Computed values

cubic BAs in F-43m, Co on B's site, net spin 2 μB at charge 0 and 3 μB at charge -1
functional: HSE06 + one-dimensional multiphonon theory
remark: from an extrapolated curve; other routes probably dominate; such values missed their lab check badly, and real capture can be far faster
direct multiphonon capture cross-section at 300 K (hole capture at charge -1): 3.7e-16 cm²
direct multiphonon capture cross-section at 150 K (hole capture at charge -1): 5e-17 cm²
direct multiphonon capture cross-section at 450 K (hole capture at charge -1): 1.5e-15 cm²
direct multiphonon capture coefficient at 300 K (hole capture at charge -1): 6.3e-09 cm³/s
activation energy of the capture cross-section near 300 K (hole capture at charge -1): 0.09 eV

a-InGaZnO4, Ga atom (bonded to 5 O; 2.60 Å from the defect) at an O vacancy holding two H (charge +2; as one H on metal and a hydroxyl; the missing O was bonded to 3 In and 1 Zn; nearest metals Zn at 1.7 Å, In at 2.2 Å, In at 2.3 Å, In at 2.5 Å and Zn at 3.0 Å)
functional: r2SCAN meta-GGA
remark: such values missed their lab check; a learned potential made the glass
quadrupole coupling C_Q of ⁷¹Ga: 12.5 MHz
field-gradient asymmetry η: 0.55

Si_S defect in a free-standing 1T-HfS2 monolayer
functional: HSE06 hybrid DFT
remark: such values missed their lab check
transition level above valence band (0/-1): 1.77 eV
transition level below conduction band (0/-1): 0.42 eV
transition level relative to the vacuum level (0/-1): -5.29 eV
transition level above valence band (+2/0): 1.53 eV
transition level below conduction band (+2/0): 0.66 eV
transition level relative to the vacuum level (+2/0): -5.53 eV

zinc-blende GaP in F-43m, H on P's site, charge +2, H relaxed off the site
functional: r2SCAN meta-GGA
remark: rough, as an atom is too loosely held to be harmonic
on-site force constant of H (softest direction): 1.1 eV/Å²
on-site force constant of H (intermediate direction): 1.1 eV/Å²
on-site force constant of H (stiffest direction): 8.7 eV/Å²

non-crystalline In-Zn oxide of metal composition In:Zn = 1:3, O vacancy holding two H (charge +1; as two H on metals; the missing O was bonded to 1 In and 3 Zn; nearest metals Zn at 1.9 Å, Zn at 2.1 Å, Zn at 2.2 Å, In at 2.4 Å and Zn at 3.0 Å)
functional: HSE06 on r2SCAN geometries
remark: not checked against measurements; a learned potential made the glass; the structure isn't a minimum in HSE06; this form is never the stable one in HSE06
standard deviation of the whole ESR pattern from In, Ga and H hyperfine splittings: 12.8 mT
standard deviation of the whole ESR pattern from In, Ga and H hyperfine splittings (without the nucleus that adds most): 6.1 mT
participation ratio of the spin (as a share of a cell of about 150 atoms): 0.075

I adatom on free-standing monolayer 2H-MoS2
functional: rev-vdW-DF2
remark: such values missed their lab check
transition level above valence band (+1/0): 0.09 eV
transition level below conduction band (+1/0): 1.64 eV
transition level relative to the vacuum level (+1/0): -6.07 eV
transition level above valence band (0/-1): 1.26 eV
transition level below conduction band (0/-1): 0.46 eV
transition level relative to the vacuum level (0/-1): -4.90 eV

BCl2(ads) → BCl(ads) + Cl(ads) on Ru(0001) at a B precoverage of 23.6 nm⁻², 1.02 nm² cell
functional: RPBE//rev-vdW-DF2
remark: the surface itself rearranges; the layer has a lower arrangement that the search missed; the barrier may be too high, as the path starts above the reactants' lowest state; the layer rearranges into a lower form than its reference; the search may have missed a lower arrangement of the layer
reverse activation barrier from the separately adsorbed products: 1.52 eV

gas-phase dissociative electron attachment e⁻ + TiCp(NH2)3 → Ti(NH2)3 + Cp⁻
functional: r2SCAN-D4//ωB97X-D3(BJ)
remark: not checked against measurements
thermochemical threshold energy at 0 K: 1.64 eV